Compound; Space group; System; Functional; Result; experimental value
Na3AuSe2; R-3c; -; r²SCAN+rVV10; net moment 0.0 μB/atom; -
V2HO; R-3m; NSP calculation; DFT (r2SCAN); energy of formation -1.2 eV/atom; -
zinc-blende ZnS; -; -; hybrid DFT (HSE06); calculated band gap 3.3 eV; band gap = 3.6 eV (sphalerite, at Γ)
CsAsI4; Cmcm; -; DFT (PBE); "density 4.08 g/cm³; energy above competing phases 44 meV/atom; cohesive energy 2.14 eV/atom"; -
CaRh2Sn; Fm-3m; -; DFT (PBE); energy of formation -0.5 eV/atom; -
Ti6C2O; P-31m; -; DFT (PBEsol); "logarithmic mean energy of the phonons that couple 24.7 meV; London penetration depth without defects 104 nm; coherence length without defects 28 nm; spread of the superconducting gap over the Fermi surface 24 %; product of λ and the phonons' mean square energy 675 meV²"; -
Sr2BiH; P4/nmm; -; DFT (r2SCAN); volume 28 Å³/atom; -
PbSiP; P-3m1; -; DFT (r2SCAN); "spin polarisation of the current, negative for the minority spin 0.0 %; lowest plasma frequency of any direction 0.66 eV; highest plasma frequency of any direction 5.04 eV; resistivity times mean free path 26.4 10⁻¹⁶ Ω m²; resistivity times mean free path, along the best axis 18.0 10⁻¹⁶ Ω m²; resistivity times mean free path, along the worst axis 437.9 10⁻¹⁶ Ω m²"; -
Bi2O2S; Pnnm; -; r²SCAN+D4; net moment 0.0 μB/atom; -
CsUTaO6; Pnma; -; DFT (r2SCAN); net moment 0.0 μB/atom; -
PbAs; Fm-3m; -; DFT (r2SCAN); net moment 0.0 μB/atom; -
BaSeO4; I41/a; -; DD-r²SCANH with spin-orbit coupling; calculated band gap 8.0 eV; -